First-principles data

Crystal; Symmetry; Theory; Formation energy [eV/atom]
Zr2GeN; P63/mmc; TM; -1.31
tetragonal Ta2RuNi; P4/mmm; DFT-PBEsol; -0.23
tetragonal Ni4GeSi; P4/mmm; DFT-r2SCAN; -0.26
orthorhombic SnGe2SiO8; Cmmm; DFT-r2SCAN; -2.03
trigonal CdZn5Se2Te4; P3m1; DFT-r2SCAN; -0.63
WMo2; P-1; DFT-HSE06; 0.00
IrBiTe; P213; DFT-PBEsol; -0.23
Ga3AlAs2Sb2; P3m1; DFT-r2SCAN; -0.34
trigonal TaRuN2; P321; SG4; -0.33
trigonal Pb2CdS2Se; P3m1; DFT-r2SCAN; -0.68
tetragonal Cs2ZnSiTe4; I-42m; PET-OMat-S (machine-learned potential); -0.62
Nb6MoSn; Pm-3; MS1; -0.14
trigonal SnCdZnO3; P-3m1; vdW-DF2; -1.20
hexagonal Nb2P3; P-6m2; rev-vdW-DF2; -0.74
KAg2PS4; I-42m; DFT-HSE06; -0.58
rhombohedral HfZrSnSe6; R3; HSE06+D3(BJ); -1.11